DFT results

When trigonal Na2ThF6 [P-3] is calculated with r²SCAN, the theoretical density is 5.42 g/cm^3, the decomposition energy (negative if stable) is 7 meV atom⁻¹ and the cohesive energy per atom is 5.31 eV per atom.
When monoclinic RbCr2O4 [P2_1/m] is calculated with GGA-PBE, the theoretical density is 4.20 g/cm^3, the decomposition energy (negative if stable) is 25 meV atom⁻¹, the cohesive energy per atom is 5.01 eV per atom and the Fermi-level density of states is 0.78 per eV per atom.